Computed values

[r2SCAN meta-GGA] La2W3Si4 (P21/c): 5d orbital population per La atom (occupied states) = 2.6, mean energy of the filled lanthanum 5d states measured from the Fermi level = -3.15 eV, 4f orbital population per La atom (occupied states) = 0.2, mean energy of the filled lanthanum 4f states measured from the Fermi level = -2.01 eV, 5d orbital population per W atom (occupied states) = 5.1, mean energy of the filled tungsten 5d states measured from the Fermi level = -2.56 eV
[r2SCAN meta-GGA] Sc8CAs3Se4 (R-3m): formation energy per atom = -1.64 eV atom⁻¹
[r2SCAN meta-GGA] EuIrP (P213): d ln M/d ln V = 0.07, B = 117 GPa
[r2SCAN+rVV10] MnTa2S6 (P-1): electron effective mass = 1.10 m₀